Simulation summary

With derived from perturbation theory for the dielectric response (r2SCAN), we obtain for orthorhombic GeOS (Cmc21) a birefringence within the layers of 0.433.